DFT results

At the r2SCAN level, orthorhombic Mn₃Al₂B₂(151) surface [Cmmm, orthorhombic] shows an electron work function of 4.47 eV.

At the r2SCAN level, the (110) surface of CsCl-type GdAl [Pm-3m] shows an electron work function of 3.60 eV.

According to r2SCAN, cubic Gd₃GaO(110) surface [Pm3̄m, cubic] has an electron work function of 2.84 eV.

At the r2SCAN level, orthorhombic CaAuGa(210) surface [Pnma, orthorhombic] shows an electron work function of 3.30 eV.